Computed values

Calculations on orthorhombic C7H13Cl2N in P2_12_12_1, #19 (under an applied pressure of 1 GPa) with HISS yield a calculated direct gap Eg,dir of 7.340 eV.
With rVV10, we obtain for orthorhombic CS2 in Pbcn, #60 (under an applied pressure of 2 GPa) an atomic volume of 21.8 Å^3/atom.
Calculations on trigonal Nb2WSi3C6 in P3m1, #156 with HSE12s yield a calculated bandgap energy of 0.00 eV.
Calculations on monoclinic HfZr2Se3Te2S in Cm, #8 with r²SCAN+D3(BJ) (remark: doubtful: the gap is so narrow that the bands may be crossed or inverted) yield a calculated direct gap Eg,dir of 0.347 eV.